{"formula": "ordered InAs0.25P0.25Sb0.5", "sg": "I-4", "case": "under +0.75% shear between [001] and [110]", "xc": "DFT-r2SCAN", "strain energy [meV/atom]": 0.194, "shearing stress (τ) [GPa]": 0.267}
{"formula": "Ag7Ga2", "sg": "P-3m1", "case": "-1% uniaxial strain along [0001]", "xc": "SevenNet-0 (machine-learned potential)", "strain energy [meV/atom]": 0.336, "σ (uniaxial, tension positive) [GPa]": -0.631}
{"formula": "Au2Ag2Ga", "sg": "P4/mbm", "case": "uniaxially strained by -2% along [110]", "xc": "MACE-MPA-0 (machine-learned potential)", "strain energy [meV/atom]": 1.635, "σ (uniaxial, tension positive) [GPa]": -1.363}
{"formula": "Co9ZnGa2", "sg": "P4/mmm", "case": "ε_biax = -3% in the (001) plane", "xc": "CHGNet 0.3.0 (machine-learned potential)", "strain energy [meV/atom]": 8.700, "avg. in-plane stress (+ = tension) [GPa]": -4.462}
{"formula": "SrAlGeH", "sg": "P3m1", "case": "ε_biax = +2% in the (10-10) plane", "xc": "SevenNet-0 (machine-learned potential)", "strain energy [meV/atom]": 2.866, "avg. in-plane stress (+ = tension) [GPa]": 1.127}
{"formula": "TlSe-type In0.5Ga0.5Te", "case": "uniaxially strained by +3% along [100]", "xc": "DFT-PBEsol", "strain energy [meV/atom]": 2.677, "σ (uniaxial, tension positive) [GPa]": 1.014}
{"formula": "fluorite-type NpH2", "case": "ε_biax = +0.8% in the (001) plane", "xc": "DFT-r2SCAN", "remark": "not the ground state; doubtful: the cells may be in different spin or electronic states, so their differences needn't come from the stated change", "strain energy [meV/atom]": -1.598, "avg. in-plane stress (+ = tension) [GPa]": -0.181}
{"formula": "rock-salt TiC", "sg": "Fm-3m", "case": "uniaxially strained by -1% along [110]", "xc": "MEAM (force field)", "strain energy [meV/atom]": 1.238, "σ (uniaxial, tension positive) [GPa]": -3.697}
{"formula": "C10H14MgN4O8", "sg": "P-1", "case": "ε_biax = -1.5% in the (001) plane", "xc": "SevenNet-l3i5+D3(BJ) (machine-learned potential)", "strain energy [meV/atom]": 0.357, "avg. in-plane stress (+ = tension) [GPa]": -0.407}
{"formula": "PbSnSeTe", "sg": "Pmm2", "case": "+2.4% biaxial strain in the (001) plane, other dimensions held", "xc": "DFT-PBEsol", "strain energy [meV/atom]": 10.97, "avg. in-plane stress (+ = tension) [GPa]": 2.379}
{"formula": "Ti2Co", "sg": "I4/mmm", "case": "uniaxially strained by -1.2% along [110]", "xc": "PET-OMat-S (machine-learned potential)", "strain energy [meV/atom]": 0.963, "σ (uniaxial, tension positive) [GPa]": -1.789}
{"formula": "CsAgS3", "sg": "C2/c", "case": "ε_biax = +2% in the (001) plane", "xc": "PET-OMat-S (machine-learned potential)", "strain energy [meV/atom]": 1.131, "avg. in-plane stress (+ = tension) [GPa]": 0.293}